| Crystal | Symmetry | Theory | Result |
|---|---|---|---|
| F8 In2 Ta1 | P-1, triclinic | r2SCAN+rVV10 | F 2p electron count per atom (filled states) 5.5; fluorine 2p band centre (filled states only, Fermi level at zero) -6.93 eV |
| Eu1 Tl3 | P63/mmc, hexagonal | r2SCAN | Tl 6p electron count per atom (filled states) 1.7; thallium 6p band centre (filled states only, Fermi level at zero) -2.56 eV |
| Bi1 Ga1 Sr3 | C2/m, monoclinic | r2SCAN+rVV10 | Bi 6p electron count per atom (filled states) 4.9; bismuth 6p band centre (filled states only, Fermi level at zero) -1.77 eV |
| Cr1 Fe1 Ni1 O4 | P21, monoclinic | r2SCAN+U | Ni 3d electron count per atom (filled states) 8.1; occupied Ni 3d band centre relative to the VBM -3.54 eV; Fe 3d electron count per atom (filled states) 5.6; occupied Fe 3d band centre relative to the VBM -6.20 eV; Cr 3d electron count per atom (filled states) 4.1; occupied Cr 3d band centre relative to the VBM -2.22 eV |
| In2 Nb5 Ti4 | C2/m, monoclinic | r2SCAN | In 5p electron count per atom (filled states) 2.5; indium 5p band centre (filled states only, Fermi level at zero) -2.48 eV |
| K1 O12 Pu3 Rb4 | I4/m, tetragonal | r2SCAN+U | Rb 4p electron count per atom (filled states) 5.9; occupied Rb 4p band centre relative to the VBM -9.44 eV; K 3p electron count per atom (filled states) 5.9; occupied K 3p band centre relative to the VBM -12.03 eV; Pu 6d electron count per atom (filled states) 1.7; occupied Pu 6d band centre relative to the VBM -3.55 eV |
| Ca2 In4 La1 Sr1 | R-3m, rhombohedral | r2SCAN | In 5p electron count per atom (filled states) 2.5; indium 5p band centre (filled states only, Fermi level at zero) -1.50 eV |
| K2Ca2NpO6 | C2/m | r2SCAN+U | O 2p electron count per atom (filled states) 4.9; occupied O 2p band centre relative to the VBM -1.60 eV |
| CuHg2TeO6 | C2/m | r2SCAN+U | Cu 3d electron count per atom (filled states) 9.2; occupied Cu 3d band centre relative to the VBM -3.62 eV; Hg 5d electron count per atom (filled states) 9.9; occupied Hg 5d band centre relative to the VBM -4.98 eV; Te 5s electron count per atom (filled states) 0.7; occupied Te 5s band centre relative to the VBM -10.05 eV |
| Ga1 Ni1 O4 Sc1 | Imma, orthorhombic | r2SCAN+U | Ga 4p electron count per atom (filled states) 0.7; occupied Ga 4p band centre relative to the VBM -4.18 eV; O 2p electron count per atom (filled states) 5.0; occupied O 2p band centre relative to the VBM -3.00 eV |
| F6 Sr2 Zn1 | Cmce, orthorhombic | r2SCAN | Zn 3d electron count per atom (filled states) 10; occupied Zn 3d band centre relative to the VBM -3.03 eV; F 2p electron count per atom (filled states) 5.8; occupied F 2p band centre relative to the VBM -2.23 eV |
| Mg16AgZn12 | Cm | r2SCAN | Ag 4d electron count per atom (filled states) 9.9; silver 4d band centre (filled states only, Fermi level at zero) -5.55 eV; Zn 3d electron count per atom (filled states) 10; zinc 3d band centre (filled states only, Fermi level at zero) -7.70 eV |